Calculated properties

formula	symmetry	system	functional	result
InGa3AlP3As2	C222	-	HSE06 hybrid DFT	ΔHf -0.48 eV atom⁻¹
Au4Ti	I4/m	-	DFT (PBEsol)	V/N 16.5 Å3/atom
PtSnO4	-	sheet	HSE06 hybrid DFT	conduction band minimum below the vacuum level 4.69 eV
PdNb2S6	C2/m	-	rev-vdW-DF2	ΔHf -0.98 eV atom⁻¹
AuAg5	P-62m	(10-10) surface, 8.6 Å film	PET-OMat-S (machine-learned potential)	surface energy γ 0.83 J/m^2
Pd9CoFe2	P4/mmm	substitutional Ni on the Co site, on 1 of 4 sublattice sites	vdW-DF2	DOS within ~0.4 eV of EF 1.151 states/eV per atom; spin polarization around the Fermi energy -50.57 %; total spin moment ms of the cell 43.09 Bohr magnetons; largest single-site spin moment (m_max) 3.130 Bohr magnetons
Co6ScGe6(10-11) surface	P6/mmm	t_film = 7.5 Å	r²SCAN+rVV10	electron work function 5.01 eV
sodium zirconium chloride	R-3	sheet, number of layers: 3	HSE06+D3(BJ)	calculated bandgap 5.05 eV
CuZr6Te2(10-10) surface	P-62m	t_film = 6.6 Å	r2SCAN meta-GGA	DOS within ~0.2 eV of EF 1.347 states/eV per atom
anti-ReO3-type trisodium nitride	-	substitutional O on the N site, on 1 of 8 sublattice sites	DFT (PBEsol)	substitutional energy -4.48 eV
ZnIr2Sr	R-3m	neutral vacancy on the Zn sublattice, 32-atom supercell, referenced to the pure elements	DFT (PBEsol)	formation energy E_f 2.25 eV
C15 terbium dialuminide	-	substitutional Y on the Tb site, x_Y = 12.5%	r²SCAN+SOC	DOS within ~0.4 eV of EF 0.780 states/eV per atom; total spin moment ms of the cell 44.93 Bohr magnetons; largest single-site spin moment (m_max) 5.981 Bohr magnetons; largest magnitude of the atomic orbital moment μL 0.651 Bohr magnetons